{"compound": "In6NPAs4", "space_group": "Pm", "system": "neutral As vacancy (site 2 of 4), 24-atom cell, from the pure elements", "method": "r2SCAN meta-GGA", "E_f [eV]": 2.4}
{"compound": "Ga₄Pt₂RhBa", "space_group": "R3̄m", "system": "(101̄0)-oriented surface, slab thickness = 6.1 Å", "method": "BEEF-vdW", "DOS near EF (about ±0.2 eV) [states/eV per atom]": 0.619}